Simulation summary

According to r²SCAN-D4//ωB97X-D3(BJ), the reactant complex of the gas-phase insertion Pt(CH3)2(CO)2 + SiF2 → Pt(SiF2CH3)(CH3)(CO)2 (singlet) (remark: not checked against measurements) has a H$_{rel}$ (298 K, separated reactants as zero) of -55.5 kJ mol⁻¹.
According to r²SCAN+rVV10, the band of the antisymmetric C-H stretch of CH3 bonded to Si (6 modes per cell) at the reacting site after the step SiMe3(NMe2) → SiMe3* + NMe2* on adsorbate-free Ag(111) (lateral cell size 1.2 nm²) (remark: the product may have lower forms) has an average length of the stretching bonds of 1.095 angstrom and an interatomic force constant along the bond axis, from the Cartesian Hessian of 29.7 eV/Å².
At the RPBE//rev-vdW-DF2 level, the decomposition of SiN(CH$_{3}$)$_{2}$* into N(CH$_{3}$)$_{2}$* and Si* over Co/Si-terminated CoSi$_{2}$(110) (remark: not checked against measurements) shows a reaction energy E$_{rxn}$, non-interacting separate adsorbates of 0.49 eV.
At the r²SCAN+rVV10 level, Al/Ta co-substituted Pca2₁ Hf$_{0.5}$Zr$_{0.5}$O$_{2}$ (Al on 6.25% of cation sites, Ta on 6.25% of cation sites) (in-plane lattice fixed to the polar phase's (001) plane at +2% biaxial strain, most stable orientation of this phase, one Hf$_{14}$Zr$_{14}$Al$_{2}$Ta$_{2}$O$_{64}$ special quasirandom structure) (remark: not checked against measurements) shows a shortest edge length of the pseudo-cubic unit cell of 4.952 angstrom, a middle pseudocubic lattice parameter of 5.098 angstrom and a longest pseudocubic lattice parameter of 5.357 angstrom.
At the RPBE on rescaled r²SCAN geometries level, an unsupported 1.17-nm-thick nanosheet with (110) faces, made of Nb [Im-3m, #229] (5 atomic planes, ordered array of 6.4 F adatoms per nm² on the upper surface, at 300 K, current flow in the [001] direction) (remark: not checked against measurements) shows a ballistic electrical conductance per unit width with a rigid -0.2 eV shift of the Fermi level of 22.8 G₀/nm, a ballistic electrical conductance per unit width with a rigid -0.1 eV shift of the Fermi level of 21.3 G₀/nm, a ballistic electrical conductance per unit width with a rigid +0.1 eV shift of the Fermi level of 20.2 G₀/nm and a ballistic electrical conductance per unit width with a rigid +0.2 eV shift of the Fermi level of 18.8 G₀/nm.
According to RPBE//rev-vdW-DF2, the reaction Ru(dmpd)2(g) + H2(g) → Ru(s) + 2 Hdmpd(g) (Hdmpd: 2,4-dimethyl-1,3-pentadiene, dmpd: 2,4-dimethylpentadienyl) (remark: this method missed its lab check, putting depositions too far uphill) has a reaction energy without zero-point or thermal corrections of -1.73 eV, a reaction Gibbs energy at 200 °C with all gaseous species at partial pressures of 1 bar of -2.14 eV, a reaction Gibbs energy at 300 °C with all gaseous species at partial pressures of 1 bar of -2.27 eV and a reaction Gibbs energy at 400 °C with all gaseous species at partial pressures of 1 bar of -2.38 eV.
According to r2SCAN meta-GGA, an In atom (with a share of the trapped electrons; neighbours O at 2.17, 2.17, 2.18 and 2.34 Å; nearest metal In at 2.80 Å; 4.26 Å from the defect) at an O vacancy holding one H (charge -1; as H on metal; the missing O was bonded to 3 In and 1 Ga; nearest metals Ga at 2.0 Å, In at 2.3 Å, In at 2.3 Å, In at 2.4 Å and Ga at 2.8 Å) in amorphous phase of In-Ga-Zn-O with 2:3:1 cation stoichiometry (remark: a learned potential made the glass; it may ionize in a larger cell; metals trap two of the electrons, and in HSE06 such forms are almost never as stable as charge +1; includes a lasting rearrangement of the glass) has a sphere-projected s population difference for the same atom (defective minus defect-free) of 0.12.
According to HSE06 hybrid DFT, the aluminum–chlorine complex (AlZr–ClO) in monoclinic ZrO$_{2}$ [P2$_{1}$/c, #14] (ground-state configuration in each charge state) (remark: not checked against measurements) has a minimum principal component of the elastic dipole tensor for q = 0 (positive = expansive) of -5.1 eV, a median of the three elastic dipole tensor eigenvalues for the defect with charge 0 (positive when the crystal tends to expand) of 6.5 eV and a largest principal value of the elastic dipole tensor in charge state 0 (positive for lattice expansion) of 14.7 eV.
At the G0W0@ωB97X-D3(BJ)//ωB97X-D3(BJ) level, gaseous AlH3(NEtMe2) (name: (ethyldimethylamine)trihydridoaluminium (DMEAA)) (remark: not checked against measurements) shows an IE of occupied level 8, numbered from the top with degenerate levels merged of 14.7 eV, an IE of occupied level 9, numbered from the top with degenerate levels merged of 15.1 eV, an IE of occupied level 10, numbered from the top with degenerate levels merged of 15.7 eV, an IE of occupied level 11, numbered from the top with degenerate levels merged of 16.6 eV, an IE of occupied level 12, numbered from the top with degenerate levels merged of 17.2 eV and an IE of occupied level 13, numbered from the top with degenerate levels merged of 17.7 eV.
According to r2SCAN meta-GGA, a Ga atom (bonded to 4 O; 3.46 Å from the defect) at an O vacancy (charge +2; the missing O was bonded to 1 In and 3 Zn; nearest metals Zn at 1.8 Å, Zn at 2.0 Å, Zn at 2.2 Å, In at 2.4 Å and Ga at 3.5 Å) in amorphous In-Ga-Zn oxide (In:Ga:Zn = 1:1:4) (remark: not checked against measurements; a learned potential made the glass; without the cell's charged background, about 0.2 eV higher per unit of positive charge; with the core hole its sign may differ) has an initial-state contribution to the Ga 1s binding energy shift from the average over Ga atoms in the defect-free film of -0.19 eV and an initial-state chemical shift of the Ga 1s XPS binding energy from the same atom's defect-free value of -0.06 eV.
At the DD-PBE0 on r²SCAN geometries level, an Mo atom dissolved interstitially in amorphous Y$_{2}$Si$_{2}$O$_{7}$ (net charge 0, mean of per-cell minimum-energy sites) (remark: not checked against measurements; a learned potential made the glass) shows a solution energy relative to a free Mo atom of -1.19 eV.
At the r²SCAN on r²SCAN+rVV10 geometries level, a surface Ir atom (bonded to 9 Ir, and to Cl of the adsorbate; 1.2 Å below the adsorbate-free surface's top heavy atom; one of 3 alike) beside reacted WOCl4 (split into Cl3OW (on Ir and O) and Cl (on Ir)) on Ir(111) with one fcc-bound O atom per four top-layer Ir atoms (2×2 periodicity) (0.98 nm⁻² coverage) (remark: other products may be lower) shows a ground-state Bader charge of Ir of 0.14 e, a QTAIM charge of Ir in the presence of the core hole, including the hole's charge of -0.03 e and a spread of initial-state Ir 4f7/2 binding-energy shifts over like sites (maximum minus minimum) of 0.22 eV.
According to DD-RSH-CAM, a chromium dopant on a germanium site (CrGe) in ordered GeSe$_{0.75}$S$_{0.25}$ [P-1, #2] (ordered alloy, 2i site coordinated by 1 S and 2 Se, mean distance 2.53 Å) (remark: this method missed its lab check) has an only thermodynamically stable charge state of 0.00 e.
According to r2SCAN meta-GGA, an Ti atom dissolved interstitially in amorphous Ir$_{45}$Ta$_{55}$ (optimized from starting points in the largest free-volume pockets, avg. over sites) (remark: not checked against measurements; a learned potential made the glass) has a dissolution energy relative to bulk Ti of -0.15 eV and a dissolution energy at the saddle point of the lowest-barrier hop, relative to bulk Ti of 1.40 eV.
At the DD-r²SCAN level, Al on Zr's site next to interstitial H in HfZrO4 [Pc] (net spin 0 μB at charge 0 and 1 μB at charge -1) (remark: one charge is never the lowest (negative U); from an extrapolated curve; such barriers missed their lab check, and real ones can be far lower) shows a height of the crossing point above the initial-state minimum in the configuration coordinate diagram, electron capture at q = 0 of 0.05 eV and a non-radiative electron-capture barrier by Marcus theory, starting from charge state 0 of 0.06 eV.
At the DD-r²SCAN level, the beryllium–carbon complex (BeAl–CN) in wurtzite AlN [P6$_{3}$mc, #186] (ground-state configuration in each charge state) (remark: not checked against measurements) shows a minimum principal component of the elastic dipole tensor, charge state -1, Fermi level at the valence band maximum (positive for expansion) of -5.8 eV, an elastic dipole P$_{mid}$ (intermediate eigenvalue, positive for outward expansion of the crystal), charge -1, E$_{F}$ = VBM of 5.3 eV and a maximum principal elastic dipole, charge -1, E$_{F}$ − E$_{VBM}$ = 0 (positive for expansion) of 5.3 eV.
According to HSE06 hybrid DFT, a vacancy of Ga next to interstitial F in wurtzite GaN [P63mc] (net spin 1 μB at charge +1 and 2 μB at charge 0) (remark: the spin is unsure; may be a broken-symmetry spin state; the same atoms are lower as another defect; such barriers missed their lab check, and real ones can be far lower) has a classical hole trapping barrier from configuration-coordinate potential energy curves, defect charge 0 before capture of 0.09 eV and a Marcus hole-capture barrier, q = 0 of 0.13 eV.
At the PBEsol ΔSCF on r²SCAN+rVV10 geometries level, a Cl atom (bonded to Ta; Cl-Ta 2.26 Å) of intact adsorbed TaCl5 on Si$_{0.5}$Ge$_{0.5}$(100)(2×1) surface with one hydrogen atom bonded to each end of every dimer (0.82 nm⁻² coverage) (remark: not checked against measurements; one random arrangement of the alloy) shows a Cl 2p3/2 core-level shift vs. the mean of the 5 Cl atoms bonded to Ta in gas-phase TaCl$_{5}$ of -1.65 eV.
According to r²SCAN+rVV10//rev-vdW-DF2, IrF6 adsorbed on Si-terminated IrSi(011) (axes b < a < c) precovered with 7.6 CH3 per nm² (1.57 nm² cell) (remark: the same calculation in rev-vdW-DF2 missed its lab check on clean surfaces; the layer rearranges into a higher form than its reference, and a lower one may exist) has an E$_{ad}$ (negative = bound) of -3.40 eV.
According to LAK, Nb$_{7}$B$_{4}$C$_{4}$ [Immm, #71] (r²SCAN geometry, a < b < c setting) has a Sharvin conductance per unit area through the (111) plane of 0.430 ×10¹⁵ S/m².
At the HSE06 on r²SCAN geometries level, an O atom (bonded to 1 In and 3 Zn; 3.94 Å from the defect) at interstitial H (charge -1; as H on metal; nearest metals Zn at 1.6 Å, In at 2.0 Å, Zn at 2.4 Å, Zn at 2.6 Å and Zn at 3.2 Å) in amorphous phase of In-Ga-Zn-O with 5:1:6 cation stoichiometry (remark: such values missed their lab check; a learned potential made the glass; usually not the lowest form at this charge; includes a lasting rearrangement of the glass) shows a ¹⁷O QCC (C_Q) of 2.57 MHz.
At the CCSD(T)//ωB97X-D3(BJ) level, the gas-phase ion-pair formation e⁻ + MoEtCl4 → MoCl4⁻ + C2H5⁺ + e⁻ (remark: not checked against measurements; some of this molecule's thresholds have a large triples correction) shows a 0 K thermochemical limit for the reaction of 6.33 eV.
At the LAK with a full core hole on r²SCAN geometries level, an O atom (neighbours In at 2.09 Å (which has 6 O), In at 2.11 Å (6 O), In at 2.19 Å (5 O); 3.45 Å from the defect) at an O vacancy (charge 0; the missing O was bonded to 4 In; nearest metals In at 2.1 Å, In at 2.2 Å, In at 2.6 Å, In at 2.7 Å and Zn at 3.3 Å) in amorphous In-Zn oxide (In:Zn = 5:1) (1 eV broadening, energy scale calibrated to ZnO's measured peak) (remark: not checked against measurements; a learned potential made the glass; the structure isn't a minimum in HSE06) shows an absolute height of the 1st of 2 peaks in the oxygen K-edge absorption spectrum of 0.79 Mb and an O K-edge XANES peak height (absolute cross section, 2nd of 2 peaks) of 0.71 Mb.
According to r2SCAN meta-GGA, an O atom (bonded to 4 Zn; 3.13 Å from the defect) at interstitial H (charge +1; as a hydroxyl; nearest metals Zn at 2.3 Å, Zn at 2.5 Å, Zn at 2.5 Å, Zn at 2.6 Å and Zn at 2.7 Å) in amorphous gallium zinc oxide with an atomic Ga:Zn ratio of 1:5 (remark: such values missed their lab check; a learned potential made the glass) has a ¹⁷O QCC (C_Q) of -1.29 MHz and an electric field gradient asymmetry parameter of 0.45.